First-principles data

La2Rh2Al [Cmce]
functional: r²SCAN
principal EFG component V_zz at the La site: -11.1 ×10²¹ V/m²
lanthanum electric field gradient (EFG) asymmetry parameter: 0.40
La quadrupolar coupling constant C_Q (absolute value): 55.1 MHz
highest nuclear quadrupole resonance frequency of lanthanum: 11.6 MHz
principal EFG component V_zz at the Rh site: 11.3 ×10²¹ V/m²
rhodium electric field gradient (EFG) asymmetry parameter: 0.83

La2Ni3AlSn4 [P-4m2]
functional: r²SCAN
R(450 nm): 46 %
R(550 nm): 46 %
R(633 nm): 48 %
R(650 nm): 49 %

Sc4Co2RuGa [R-3m]
functional: r²SCAN
electronic density of states at the Fermi level N(E_F): 0.36 per eV per atom

Mg5In6 [P-1]
functional: r²SCAN
product of resistivity and electron mean free path along the least favourable axis: 12.2 ×10⁻¹⁶ Ω m²

Cu2HfSn [P63/mmc]
functional: r²SCAN
3d-projected electron count per Cu site in the occupied bands: 9.7
barycentre of the filled part of the Cu 3d band referenced to the Fermi energy: -4.29 eV
5d-projected electron count per Hf site in the occupied bands: 3.2
barycentre of the filled part of the Hf 5d band referenced to the Fermi energy: -3.12 eV
5s-projected electron count per Sn site in the occupied bands: 1.3
barycentre of the filled part of the Sn 5s band referenced to the Fermi energy: -8.96 eV

EuHgSn [P63mc]
functional: r²SCAN
shortest Hg–Sn distance: 2.93 Å
shortest Eu–Hg distance: 3.23 Å

CsTl2NbBr8 [P2/m]
functional: r2SCAN+rVV10
m_e*: 2.20 m₀

La2Zn5Ge [Cmcm]
functional: r²SCAN
ħω_p (intraband, unscreened): 2.83 eV
minimum unscreened ħω_p over polarizations: 2.19 eV
lowest plasmon excitation energy: 13.27 eV
fraction of incident sunlight absorbed by an opaque specimen: 43 %
visible light transmittance of a 10 nm film: 21 %
width of the hyperbolic frequency range: 0.00 eV

HfMoAl6 [P4/mmm]
functional: r²SCAN
principal EFG component V_zz at the Hf site: -10.5 ×10²¹ V/m²
hafnium electric field gradient (EFG) asymmetry parameter: 0.00
Hf quadrupolar coupling constant C_Q (absolute value): 853 MHz
highest nuclear quadrupole resonance frequency of hafnium: 183 MHz
principal EFG component V_zz at the Mo site: -14.6 ×10²¹ V/m²
molybdenum electric field gradient (EFG) asymmetry parameter: 0.00

YRuAsO [P4/nmm]
functional: r²SCAN
V/N: 16.3 Å³ per atom

Ba3Pt2Au4 [C2/m]
functional: r²SCAN
5p-projected electron count per Ba site in the occupied bands: 6.0
barycentre of the filled part of the Ba 5p band referenced to the Fermi energy: -13.56 eV
5d-projected electron count per Pt site in the occupied bands: 9.4
barycentre of the filled part of the Pt 5d band referenced to the Fermi energy: -2.26 eV
5d-projected electron count per Au site in the occupied bands: 9.8
barycentre of the filled part of the Au 5d band referenced to the Fermi energy: -4.34 eV

atacamite-type Cd2(OH)3Cl
functional: r2SCAN+SOC
spin-splitting energy ΔE (VB): 0.00 meV
valence-band spin-splitting coefficient α: 0.00 eV Å
conduction-band spin splitting: 0.00 meV
k-linear conduction-band spin-splitting coefficient: 0.00 eV Å

Ni3PdGe4 [Pm]
functional: r²SCAN
stiffness coefficient c44: 71.8 GPa
stiffness coefficient c55: 105 GPa
stiffness coefficient c66: 100 GPa
stiffness coefficient c15: -1.2 GPa
stiffness coefficient c25: -2.8 GPa
stiffness coefficient c35: 2.0 GPa

KYCu2O4 [P4/mmm]
functional: r²SCAN
m_e*: 0.84 m₀

VP2O7 [P21]
functional: r2SCAN+U shifted to the HSE06 gap
long-wavelength index of refraction: 1.82
electronic dielectric constant: 3.30
index of refraction at 589 nm: 1.88
long-wavelength birefringence: 0.116
birefringence value (Δn) at λ = 589 nm: 0.138
Abbe number: 15

Tm2Ru3Ge5 [Ibam], 99Ru Mössbauer spectrum
functional: r²SCAN
average isomer shift relative to Ru metal: -0.43 mm/s